Crystal; Symmetry; Method; Result; expt.
Mn2AlPN4; I-4, No. 82; DFT-r2SCAN; magnetic moment 0.00 μB per atom; -
Nb9O8N; P4/mmm, No. 123; DFT-r2SCAN; volume 12.5 Å³ per atom; -
LaMg11Zn; C2/m, No. 12; DFT-r2SCAN; "shear modulus 32 GPa; Young's modulus 77 GPa"; -
Pd4O2BrCl3; Imm2, No. 44; r²SCAN with the gap of HSE06, with independent particles; "film's extinction coefficient k at 193 nm 1.15; film's refractive index n at 193 nm 2.16"; -
TiV2W(210) slab; Fm-3m, No. 225; DFT-r2SCAN; surface energy 2.68 J/m²; -
Ga2SeS; P63mc, No. 186; Meep, on r²SCAN+rVV10 with the gap of HSE06; "wire-grid extinction ratio at 248 nm 53.1 dB; wire-grid transmittance at 248 nm 28 %"; -
Li2TiO3; C2/c, No. 15; DFT-HSE06; "calculated least direct gap 4.18 eV; density 3.55 g/cm³; energy above competing phases 9 meV/atom"; Li2TiO3 (β, C2/c): density 3.413 g/cm³ (ceramic, biphasic sample, nominal 20 mol% Li2TiO3 in Li4SiO4, XRD Rietveld refinement)
Zr2Tc2C3(201) slab; C2/m, No. 12; DFT-PBEsol; work function 4.21 eV; -